monoclinic DyCa$_3$As$_3$ in #9 | r2SCAN+rVV10 shifted to the HSE06 gap | refractive index at 589 nm (at 7° from c): 3.96 | refractive index at 589 nm (nearly perpendicular to the bc plane): 4.09 | refractive index at 589 nm (along b): 4.30
monoclinic SnBiRbS$_3$ in #11 | r2SCAN+rVV10 shifted to the HSE06 gap | refractive index at 589 nm (at 10° from a): 2.96 | refractive index at 589 nm (along b): 3.08 | refractive index at 589 nm (nearly perpendicular to the ab plane): 3.15
CaGaO(BO3) in Ccc2 | r2SCAN shifted to the HSE06 gap | refractive index at 589 nm (along a): 1.63 | refractive index at 589 nm (along b): 1.63 | refractive index at 589 nm (along c): 1.66
monoclinic U$_2$Na$_2$O$_7$ in #12 | r2SCAN shifted to the HSE06 gap + SOC | refractive index at 589 nm (along b): 1.99 | refractive index at 589 nm (at 40° from a): 2.01 | refractive index at 589 nm (at 18° from c): 2.03
bradaczekite (NaCu$_4$As$_3$O$_{12}$) | r2SCAN shifted to the HSE06 gap | refractive index at 589 nm (at 6° from c): 1.77 | refractive index at 589 nm (nearly perpendicular to the bc plane): 1.95 | refractive index at 589 nm (along b): 2.00 [observed: NaCu4As3O12 (phase not stated): refractive index = 1.76 (at 589 nm, least principal value)]
Co1 Na5 O4 in Pbca | r2SCAN+U shifted to the HSE06 gap | refractive index at 589 nm (along a): 1.76 | refractive index at 589 nm (along b): 1.76 | refractive index at 589 nm (along c): 1.77
orthorhombic AlNaCs$_2$As$_2$ in #72 | r2SCAN+rVV10 shifted to the HSE06 gap | refractive index at 589 nm (along a): 2.86 | refractive index at 589 nm (along b): 2.80 | refractive index at 589 nm (along c): 3.04
tetragonal In$_2$TlKTe$_4$ in #97 | r2SCAN shifted to the HSE06 gap + SOC | refractive index at 589 nm (across c): 3.71 | refractive index at 589 nm (along c): 4.04
monoclinic C$_7$H$_9$BO$_3$ in #14 | r2SCAN+rVV10 shifted to the HSE06 gap | refractive index at 589 nm (at 4° from a): 1.63 | refractive index at 589 nm (along b): 1.77 | refractive index at 589 nm (nearly perpendicular to the ab plane): 1.98
triclinic C$_{12}$H$_{14}$Br$_2$N$_2$O$_4$Zn in #2 | r2SCAN+rVV10 shifted to the HSE06 gap | refractive index at 589 nm (at 54° from a): 1.77 | refractive index at 589 nm (at 34° from c): 1.81 | refractive index at 589 nm (at 25° from b): 1.88
CsCuCl2 in R-3m | r2SCAN+rVV10 shifted to the HSE06 gap | refractive index at 589 nm (across c): 1.48 | refractive index at 589 nm (along c): 1.55
triclinic Mo$_5$Fe$_3$Mg$_2$Sr$_{10}$O$_{30}$ in #2 | r2SCAN+U shifted to the HSE06 gap | refractive index at 589 nm (at 33° from a): 2.12 | refractive index at 589 nm (at 37° from b): 2.28 | refractive index at 589 nm (at 50° from c): 2.34
RbSnP in P63mc | r2SCAN+rVV10 shifted to the HSE06 gap | refractive index at 589 nm (across c): 3.67 | refractive index at 589 nm (along c): 3.12
rhombohedral Ag$_3$YCl$_6$ in #148 | r2SCAN+rVV10 shifted to the HSE06 gap | refractive index at 589 nm (across c): 1.94 | refractive index at 589 nm (along c): 1.93
tetragonal SnMgK$_2$Se$_4$ in #121 | r2SCAN+rVV10 shifted to the HSE06 gap | refractive index at 589 nm (across c): 2.36 | refractive index at 589 nm (along c): 2.56
tetragonal Zn$_4$Er$_8$Ba$_5$O$_{21}$ in #87 | r2SCAN shifted to the HSE06 gap | refractive index at 589 nm (across c): 2.01 | refractive index at 589 nm (along c): 2.00
F1 Fr1 I2 in P4/mmm | r2SCAN+rVV10 shifted to the HSE06 gap | refractive index at 589 nm (across c): 1.74 | refractive index at 589 nm (along c): 2.75
rhombohedral NiBa$_4$O$_6$ in #167 | r2SCAN+U shifted to the HSE06 gap | refractive index at 589 nm (across c): 2.40 | refractive index at 589 nm (along c): 2.42
beta-LiUO$_6$As | r2SCAN shifted to the HSE06 gap | refractive index at 589 nm (at 45° from a): 1.77 | refractive index at 589 nm (at 36° from b): 1.79 | refractive index at 589 nm (at 46° from c): 1.82
KCdNpCl6 in P-31c | r2SCAN+rVV10 shifted to the HSE06 gap | refractive index at 589 nm (across c): 1.74 | refractive index at 589 nm (along c): 1.70
monoclinic FeBe$_2$F$_6$ in #15 | r2SCAN+U shifted to the HSE06 gap | refractive index at 589 nm (along b): 1.40 | refractive index at 589 nm (at 34° from c): 1.40 | refractive index at 589 nm (at 15° from a): 1.41
trigonal Cs$_3$YB$_2$O$_6$ in #164 | r2SCAN shifted to the HSE06 gap | refractive index at 589 nm (across c): 1.77 | refractive index at 589 nm (along c): 1.71
orthorhombic La$_2$O$_5$C in #40 | r2SCAN shifted to the HSE06 gap | refractive index at 589 nm (along a): 1.92 | refractive index at 589 nm (along b): 1.85 | refractive index at 589 nm (along c): 1.90
Bi2 Fe1 O6 Ti1 in P1 | r2SCAN+U shifted to the HSE06 gap | refractive index at 589 nm (perpendicular to the ab plane): 2.54 | refractive index at 589 nm (at 4° from b): 2.65 | refractive index at 589 nm (at 24° from a): 2.67
monoclinic C$_{10}$H$_4$Cl$_6$N$_2$ in #15 | r2SCAN+rVV10 shifted to the HSE06 gap | refractive index at 589 nm (at 27° from a): 1.70 | refractive index at 589 nm (along b): 1.91 | refractive index at 589 nm (at 48° from c): 2.05
triclinic V$_4$OF$_{11}$ in #1 | r2SCAN+U shifted to the HSE06 gap | refractive index at 589 nm (at 43° from b): 1.67 | refractive index at 589 nm (at 13° from c): 1.71 | refractive index at 589 nm (at 44° from a): 2.02
triclinic W$_2$AlNiO$_8$ in #1 | r2SCAN+U shifted to the HSE06 gap | refractive index at 589 nm (at 36° from b): 2.21 | refractive index at 589 nm (at 36° from a): 2.39 | refractive index at 589 nm (nearly perpendicular to the ab plane): 2.46
orthorhombic NpBaLiTe$_3$ in #63 | r2SCAN+rVV10 shifted to the HSE06 gap | refractive index at 589 nm (along a): 2.66 | refractive index at 589 nm (along b): 2.77 | refractive index at 589 nm (along c): 2.91
rhombohedral NdCsS$_2$ in #166 | r2SCAN+rVV10 shifted to the HSE06 gap | refractive index at 589 nm (across c): 2.31 | refractive index at 589 nm (along c): 2.22
triclinic C$_4$H$_{12}$O$_{14}$P$_2$Zn in #2 | r2SCAN+rVV10 shifted to the HSE06 gap | refractive index at 589 nm (at 39° from c): 1.52 | refractive index at 589 nm (at 39° from a): 1.57 | refractive index at 589 nm (nearly perpendicular to the ac plane): 1.62
trigonal ZnLi$_2$Se$_2$ in #156 | r2SCAN+rVV10 shifted to the HSE06 gap | refractive index at 589 nm (across c): 2.47 | refractive index at 589 nm (along c): 2.49
Rb2NaUSe4 in P2/m | r2SCAN+rVV10 shifted to the HSE06 gap | refractive index at 589 nm (at 53° from c): 2.29 | refractive index at 589 nm (at 36° from a): 2.61 | refractive index at 589 nm (along b): 2.76